## 4H-carborundum, Pt_Si, hexagonal Si position in the 4H lattice, charge q = -1, 3 unpaired e⁻
GGA-PBEsol results
remark: its small supercell probably lowers the symmetry; from a small supercell, whose images affect the defect strongly
distance between Pt and its 3 nearest C neighbours: 2.06 Å
Pt–C stretching force constant for the 3 nearest C neighbors: 9.3 eV/Å²
distance between Pt and its 4th closest C neighbour: 2.08 Å
k_stretch(Pt–C) for the 4th nearest C: 8.8 eV/Å²